Calculated properties

Q: What does LDA on r2SCAN+rVV10 geometries give for a slab model of the orthorhombic Pca21 HfO₂ (111) surface (free-standing, 5 cation layers) (polarization along c, HF adsorbed on both sides, 1 per side per 45 Å² surface cell) (remark: not checked against measurements)?
A: The bulk energy of the parent phase with respect to monoclinic P21/c bulk is 48.6 meV per cation.